{"formula": "clean InP(001)-2×4 with mixed dimers", "case": "reaction Bi(CH3)3(g) → Bi(CH3)2* + CH3* (dissociative adsorption; Bi(CH3)2 goes to the In atom and CH3 to the P atom) at the two atoms of one dimer (bare In and bare P), 2.77 nm² cell", "xc": "r2SCAN+rVV10", "saddle-point distance R(Bi···In) of the bond formed in the reaction [angstrom]": 2.94, "saddle-point distance R(C···P) of the bond formed in the reaction [angstrom]": 2.75, "TS bond length of the scissile Bi-C bond [angstrom]": 2.88, "lower bound on the magnitude of the TS imaginary frequency [cm⁻¹]": 368}